Calculated properties

amorphous InGaZnO₄, O atom (bonded to 1 In, 1 Ga and 2 Zn; 3.32 Å from the defect) at an O vacancy holding one H (charge +1; as H on metal; the missing O was bonded to 1 In and 3 Zn; nearest metals Zn at 1.9 Å, Zn at 2.0 Å, In at 2.0 Å, Zn at 2.8 Å and Zn at 3.3 Å) by r²SCAN (remark: such values missed their lab check; a learned potential made the glass; includes a lasting rearrangement of the glass) -> quadrupole coupling C_Q of ¹⁷O -2.41 MHz, field-gradient asymmetry η 0.58